When Cu(BF4)2 (space group C2/m) is calculated with r²SCAN+rVV10 shifted to the HSE06 gap, the long-wavelength refractive index is 1.38, the high-frequency dielectric constant ε∞ is 1.89, the index of refraction n for 589 nm light is 1.38, the static electronic birefringence is 0.074, the birefringence Δn at 589 nm is 0.080 and the reciprocal dispersive power is 100.

When monoclinic HoCsGeSe₃ (space group P2₁/m) is calculated with r²SCAN+rVV10 shifted to the HSE06 gap, the long-wavelength refractive index is 2.57, the high-frequency dielectric constant ε∞ is 6.63, the index of refraction n for 589 nm light is 3.04, the static electronic birefringence is 0.450, the birefringence Δn at 589 nm is 1.264 and the photon energy at which the direct absorption coefficient reaches 1 μm⁻¹ is 1.68 eV.

We ran r²SCAN+rVV10 shifted to the HSE06 gap on Rb6US6 (space group R-3) and found that its long-wavelength refractive index is 2.08, its high-frequency dielectric constant ε∞ is 4.33, its index of refraction n for 589 nm light is 2.26, its static electronic birefringence is 0.028, its birefringence Δn at 589 nm is 0.049 and its photon energy at which the direct absorption coefficient reaches 1 μm⁻¹ is 2.78 eV.

We ran r²SCAN shifted to the HSE06 gap on FrGaHP3O10 (space group C2) and found that its long-wavelength refractive index is 1.57, its high-frequency dielectric constant ε∞ is 2.47, its index of refraction n for 589 nm light is 1.58, its static electronic birefringence is 0.025, its birefringence Δn at 589 nm is 0.026 and its reciprocal dispersive power is 82.

When Ba2InF8 (space group P-1) is calculated with r²SCAN shifted to the HSE06 gap, the long-wavelength refractive index is 1.56, the high-frequency dielectric constant ε∞ is 2.44, the index of refraction n for 589 nm light is 1.59, the static electronic birefringence is 0.170, the birefringence Δn at 589 nm is 0.215 and the reciprocal dispersive power is 26.

We ran r²SCAN+rVV10 shifted to the HSE06 gap on orthorhombic ordered Cs₀.₇₅K₀.₂₅I (space group Cmmm) and found that its long-wavelength refractive index is 1.70, its high-frequency dielectric constant ε∞ is 2.90, its index of refraction n for 589 nm light is 1.74, its static electronic birefringence is 0.002, its birefringence Δn at 589 nm is 0.002 and its reciprocal dispersive power is 27.

We ran r²SCAN+rVV10 shifted to the HSE06 gap on monoclinic AlCsP₂S₇ (space group C2) and found that its long-wavelength refractive index is 2.18, its high-frequency dielectric constant ε∞ is 4.76, its index of refraction n for 589 nm light is 2.27, its static electronic birefringence is 0.149, its birefringence Δn at 589 nm is 0.185 and its reciprocal dispersive power is 19.

We ran r²SCAN+rVV10 shifted to the HSE06 gap on orthorhombic RbPo (space group Pbam) and found that its long-wavelength refractive index is 2.81, its high-frequency dielectric constant ε∞ is 7.92, its index of refraction n for 589 nm light is 2.59, its static electronic birefringence is 1.085, its birefringence Δn at 589 nm is 1.085 and its photon energy at which the direct absorption coefficient reaches 1 μm⁻¹ is 1.65 eV.

When monoclinic Gd₃Si₂S₈Br (space group C2/c) is calculated with r²SCAN shifted to the HSE06 gap, the long-wavelength refractive index is 2.36, the high-frequency dielectric constant ε∞ is 5.58, the index of refraction n for 589 nm light is 2.46, the static electronic birefringence is 0.052, the birefringence Δn at 589 nm is 0.060 and the reciprocal dispersive power is 19.

When FeSn(BO3)2 (space group P-1) is calculated with r²SCAN+U shifted to the HSE06 gap, the long-wavelength refractive index is 1.84, the high-frequency dielectric constant ε∞ is 3.37, the index of refraction n for 589 nm light is 1.86, the static electronic birefringence is 0.090, the birefringence Δn at 589 nm is 0.095 and the reciprocal dispersive power is 43.

When rhombohedral Al₂LiKCl₈ (space group R3̄) is calculated with r²SCAN+rVV10 shifted to the HSE06 gap, the long-wavelength refractive index is 1.66, the high-frequency dielectric constant ε∞ is 2.77, the index of refraction n for 589 nm light is 1.68, the static electronic birefringence is 0.008, the birefringence Δn at 589 nm is 0.008 and the reciprocal dispersive power is 52.

When hexagonal ULaCl₆ (space group P6̄) is calculated with r²SCAN+U shifted to the HSE06 gap, the long-wavelength refractive index is 1.89, the high-frequency dielectric constant ε∞ is 3.58, the index of refraction n for 589 nm light is 1.93, the static electronic birefringence is 0.046, the birefringence Δn at 589 nm is 0.051 and the reciprocal dispersive power is 30.

When triclinic Ti₂UPaO₈ (space group P1) is calculated with r²SCAN+U shifted to the HSE06 gap, the long-wavelength refractive index is 2.42, the high-frequency dielectric constant ε∞ is 5.86, the index of refraction n for 589 nm light is 2.53, the static electronic birefringence is 0.120, the birefringence Δn at 589 nm is 0.665 and the photon energy at which the direct absorption coefficient reaches 1 μm⁻¹ is 1.62 eV.

We ran r²SCAN+rVV10 shifted to the HSE06 gap on tetragonal Cs₄H₂S (space group I4̄2d) and found that its long-wavelength refractive index is 1.83, its high-frequency dielectric constant ε∞ is 3.37, its index of refraction n for 589 nm light is 1.91, its static electronic birefringence is 0.039, its birefringence Δn at 589 nm is 0.053 and its reciprocal dispersive power is 15.

When YSe3 (space group C2) is calculated with r²SCAN+rVV10 shifted to the HSE06 gap, the long-wavelength refractive index is 2.74, the high-frequency dielectric constant ε∞ is 7.48, the index of refraction n for 589 nm light is 3.26, the static electronic birefringence is 0.414, the birefringence Δn at 589 nm is 0.537 and the photon energy at which the direct absorption coefficient reaches 1 μm⁻¹ is 1.91 eV.

We ran r²SCAN shifted to the HSE06 gap on orthorhombic Zr₂EuLaO₇ (space group Imma) and found that its long-wavelength refractive index is 1.99, its high-frequency dielectric constant ε∞ is 3.96, its index of refraction n for 589 nm light is 2.03, its static electronic birefringence is 0.005, its birefringence Δn at 589 nm is 0.006 and its reciprocal dispersive power is 27.

When rhombohedral RbK₃N₄O₁₂ (space group R32) is calculated with r²SCAN shifted to the HSE06 gap, the long-wavelength refractive index is 1.48, the high-frequency dielectric constant ε∞ is 2.18, the index of refraction n for 589 nm light is 1.49, the static electronic birefringence is 0.226, the birefringence Δn at 589 nm is 0.243 and the reciprocal dispersive power is 43.

We ran r²SCAN shifted to the HSE06 gap on tetragonal RbInPO₅H (space group P4₃2₁2) and found that its long-wavelength refractive index is 1.61, its high-frequency dielectric constant ε∞ is 2.61, its index of refraction n for 589 nm light is 1.63, its static electronic birefringence is 0.004, its birefringence Δn at 589 nm is 0.004 and its reciprocal dispersive power is 65.

When CuMg9O10 (space group C2/m) is calculated with r²SCAN shifted to the HSE06 gap, the long-wavelength refractive index is 1.70, the high-frequency dielectric constant ε∞ is 2.89, the index of refraction n for 589 nm light is 1.72, the static electronic birefringence is 0.032, the birefringence Δn at 589 nm is 0.037 and the reciprocal dispersive power is 49.

We ran r²SCAN shifted to the HSE06 gap + spin-orbit coupling on rhombohedral BiBa₂At (space group R3̄m) and found that its long-wavelength refractive index is 2.72, its high-frequency dielectric constant ε∞ is 7.37, its index of refraction n for 589 nm light is 2.82, its static electronic birefringence is 0.041, its birefringence Δn at 589 nm is 0.353 and its photon energy at which the direct absorption coefficient reaches 1 μm⁻¹ is 1.19 eV.

When trigonal Bi₂CaO₆ (space group P3̄1m) is calculated with r²SCAN shifted to the HSE06 gap, the long-wavelength refractive index is 2.05, the high-frequency dielectric constant ε∞ is 4.21, the index of refraction n for 589 nm light is 2.14, the static electronic birefringence is 0.093, the birefringence Δn at 589 nm is 0.084 and the reciprocal dispersive power is 13.

When monoclinic NpLiKBr₅ (space group C2/c) is calculated with r²SCAN+rVV10 shifted to the HSE06 gap, the long-wavelength refractive index is 1.72, the high-frequency dielectric constant ε∞ is 2.95, the index of refraction n for 589 nm light is 1.75, the static electronic birefringence is 0.023, the birefringence Δn at 589 nm is 0.026 and the reciprocal dispersive power is 34.

When tetragonal FeNiMg₁₄O₁₆ (space group P4/mmm) is calculated with r²SCAN+U shifted to the HSE06 gap, the long-wavelength refractive index is 1.75, the high-frequency dielectric constant ε∞ is 3.06, the index of refraction n for 589 nm light is 1.77, the static electronic birefringence is 0.017, the birefringence Δn at 589 nm is 0.021 and the reciprocal dispersive power is 50.

When monoclinic Mn₈O₁₃F₃ (space group Pm) is calculated with r²SCAN+U shifted to the HSE06 gap, the long-wavelength refractive index is 3.17, the high-frequency dielectric constant ε∞ is 10.1, the index of refraction n for 589 nm light is 2.40, the static electronic birefringence is 0.838, the birefringence Δn at 589 nm is 1.059 and the photon energy at which the direct absorption coefficient reaches 1 μm⁻¹ is 0.85 eV.